Simulation summary

Compound, Space group, Case, Functional, Remark, Result
TiAl5TaRe2, Cm, -, LDA, -, DOS within ~0.2 eV of EF 0.529 states/eV per atom
BaTiS4, C2/c, "(100) biaxial strain, ε = -2%", r2SCAN, -, lattice parameter a 7.143 Å; cell parameter along the b axis 16.48 Å; c-axis length 5.585 Å; ρ_calc 3.183 g/cm3; mean nearest-neighbour distance 2.325 Å; smallest first-neighbour distance of sulfur 2.061 Å
LaLuAl2O6, P4/mmm, at p = 3 GPa, HSE06, -, lattice parameter a 3.702 Å; c-axis length 7.398 Å; ρ_calc 7.595 g/cm3; mean nearest-neighbour distance 1.991 Å; smallest first-neighbour distance of lutetium 2.574 Å; maximum distance from Lu to its first-shell neighbors 2.618 Å
NiGeF4, C2/c, at p = 3 GPa, r2SCAN+rVV10, -, volume 12.0 Å³ per atom
Ti3CoPt2Si3, P3m1, -, MACE-MPA-0 (machine-learned potential), -, VRH shear modulus G 24.23 GPa; Young's modulus (Voigt–Reuss–Hill average) 68.49 GPa; stiffness matrix element C11 190.2 GPa; stiffness matrix element C12 116.3 GPa; stiffness matrix element C13 107.8 GPa; stiffness matrix element C33 152.1 GPa
LaRuSn, P4/nmm, -, HSE06, -, stiffness matrix element C33 100.9 GPa; stiffness matrix element C44 16.36 GPa; Voigt-Reuss-Hill Poisson ratio ν_VRH 0.296
Ta3Ag, Cmmm, at p = 8 GPa, EAM (force field), doubtful: it relaxed to a cell whose proportions differ from the given one's by over 8%, volume 17.4 Å³ per atom
ZnAl2O4 spinel, Fd-3m, +0.5% uniaxial strain along [110], HSE06, doubtful, hole effective mass mh* harmonically averaged over directions 0.927 m_e